crystal & space group & system & functional & remark & result \\
\hline
Ga3AlP2Sb2 & P3m1 & -1% uniaxial strain along [11-20] & PBEsol & - & DOS within ~0.2 eV of E$_{F}$ 0.052 states/eV per atom; strain energy per atom 0.707 meV/atom; uniaxial tensile stress (negative in compression) -0.932 GPa \\
orthorhombic SnMgPbSe$_{3}$ & Imm2 & - & MACE-MPA-0 (machine-learned potential) & - & enthalpy of formation -0.7 eV atom⁻¹ \\
rhombohedral Ge$_{2}$STe & R3m & at 4 GPa & r²SCAN+rVV10 & - & unit-cell edge length a 3.923 Å; length of lattice vector c 19.61 Å; density 5.811 g/cm3; mean NN distance 2.656 Å; shortest Te–neighbor distance in the first coordination shell 2.759 Å; distance from tellurium to the furthest atom in its first coordination sphere 2.759 Å \\
tetragonal Mo$_{7}$Al & P4/mmm & - & EAM (force field) & - & modulus of rigidity (Hill average) 99.82 GPa; modulus of elasticity (Hill average) 258.4 GPa; elastic constant C$_{11}$ 343.0 GPa; elastic constant C$_{12}$ 152.2 GPa; elastic constant C$_{13}$ 136.0 GPa; elastic constant C$_{33}$ 351.1 GPa \\
rhombohedral NiSr$_{3}$O$_{4}$ & R-3c & - & SOGGA & - & enthalpy of formation -2.2 eV atom⁻¹ \\
rhombohedral Zn$_{4}$Co$_{2}$Mn & R-3m & - & PBEsol+DMFT & - & largest lasting magnetic moment of any d shell in the paramagnetic regime 3.321 Bohr magnetons; largest instantaneous d-shell moment m$_{inst}$ 3.497 Bohr magnetons \\
Ca3BBiO3 & P63/mmc & - & LDA & - & effective mass of electrons 0.68 mₑ \\
Ga4AlPAs4 & R3m & -0.75% biaxial strain in the (0001) plane & HSE06 & - & relative change in the (0001) interplanar spacing 0.337 % \\
trigonal CoSrO$_{6}$Br & P312 & -1% uniaxial strain along [0001] & r2SCAN & - & strain energy per atom 0.524 meV/atom; uniaxial tensile stress (negative in compression) -1.353 GPa \\
Ti2VSi3 & Amm2 & +1.6% biaxial strain in the (100) plane & HSE06 & - & volume per atom 14 Å3/atom \\
CdZnHg2STe3 & Amm2 & - & r2SCAN & - & volume per atom 31 Å3/atom \\
NbO2F & Cc & - & PBEsol+DMFT & - & largest lasting magnetic moment of any d shell in the paramagnetic regime 0.061 Bohr magnetons; largest instantaneous d-shell moment m$_{inst}$ 1.334 Bohr magnetons \\
tetragonal SnPt$_{4}$Ti$_{4}$Si$_{3}$ & I-42m & - & PBEsol & doubtful & effective mass of electrons 0.56 mₑ \\
monoclinic Co$_{2}$Ce$_{2}$Si$_{3}$Ge$_{3}$ & C2 & - & SevenNet-l3i5 (machine-learned potential) & - & bulk elastic modulus 114 GPa \\
Hg3CdSe2Te2 & R3m & - & PBEsol & - & volume per atom 31 Å3/atom \\
hexagonal ZnCaOSe & P6$_{3}$mc & - & PBEsol & - & bulk elastic modulus 68 GPa \\
triclinic Nb$_{5}$TaHf$_{2}$S$_{12}$ & P1 & - & PET-MAD-S 1.6 (machine-learned potential) & - & Debye temperature from elastic constants 339.7 K \\
Cd3SnTe4 & I-42m & - & PET-OMat-S (machine-learned potential) & doubtful: the cell is unstable against strain in DFT & bulk elastic modulus 32 GPa \\
tetragonal SnGeO$_{4}$ & P-42$_{1}$m & - & HLE17 & - & calculated energy band gap 1.4 eV \\
tetragonal Sr$_{2}$TeH$_{2}$ & I4/mmm & - & r2SCAN & - & volume per atom 23 Å3/atom \\
rhombohedral Be$_{3}$Sr$_{3}$SbAs$_{2}$H$_{3}$ & R3 & - & r2SCAN & - & effective mass of electrons 0.52 mₑ \\
monoclinic TaLuS$_{4}$ & C2/c & +1.5% uniaxial strain along [001], other dimensions held & PET-MAD-S 1.6 (machine-learned potential) & - & strain energy per atom 2.358 meV/atom; uniaxial tensile stress (negative in compression) 2.373 GPa \\
tetragonal InPd$_{5}$Ge & P4/mmm & - & SCAN & doubtful: it includes the strain energy of another functional's geometry & enthalpy of formation -0.6 eV atom⁻¹ \\
cubic Ni$_{3}$Ti & Pm-3m & on the lattice of TiRh3 & PBEsol & - & DOS within ~0.2 eV of E$_{F}$ 0.835 states/eV per atom; mean Fermi velocity ⟨v$_{F}$⟩ 1.316 10⁵ m/s; maximum local spin moment 0.000 Bohr magnetons \\